{"formula": "Pt3Al", "sg": "I4/mcm", "xc": "r²SCAN", "states at the Fermi level [per eV per atom]": 0.48}
{"formula": "Ba2PtBi3", "sg": "Fmmm", "xc": "r²SCAN+rVV10", "states at the Fermi level [per eV per atom]": 0.51}
{"formula": "TiAuB", "sg": "Cmcm", "xc": "r²SCAN", "states at the Fermi level [per eV per atom]": 0.36}
{"formula": "Ba2Al2Bi3", "sg": "C2/m", "xc": "r²SCAN+rVV10", "states at the Fermi level [per eV per atom]": 0.21}
{"formula": "SrScRuO6", "sg": "P312", "xc": "r²SCAN", "states at the Fermi level [per eV per atom]": 0.33}
{"formula": "Sr2MgRh2", "sg": "Immm", "xc": "r²SCAN", "states at the Fermi level [per eV per atom]": 0.40}
{"formula": "Y2RhSe", "sg": "Cmcm", "xc": "r²SCAN", "states at the Fermi level [per eV per atom]": 0.63}
{"formula": "TiMo2B2", "sg": "P4/mbm", "xc": "r²SCAN", "states at the Fermi level [per eV per atom]": 0.21}
{"formula": "Hf3Pt12Al", "sg": "P4/mmm", "xc": "r²SCAN", "states at the Fermi level [per eV per atom]": 0.29}
{"formula": "MgIn2Sn", "sg": "P4/mmm", "xc": "r²SCAN", "states at the Fermi level [per eV per atom]": 0.45}
{"formula": "V5In", "sg": "Cmmm", "xc": "r²SCAN", "states at the Fermi level [per eV per atom]": 0.59}
{"formula": "Ca2Au2Zn3", "sg": "C2/m", "xc": "r²SCAN", "states at the Fermi level [per eV per atom]": 0.41}